Computed values

Within DFT (r2SCAN), Na11Bi9 in I4/m is found to have an E_form of -0.38 eV/atom.

cubic GdPd6Bi in Fm-3m was studied in DFT (r2SCAN) (remark: the magnetic order is undecided), where its magnetization M equals 0.88 Bohr magnetons per atom.

tetragonal GdCoC in P42/mmc was studied in DFT (r2SCAN), where its theoretical energy band gap equals 0.00 eV.

tetragonal PH4F in P4/nmm was studied in r2SCAN+D4, where its volume equals 8.1 Å³/atom.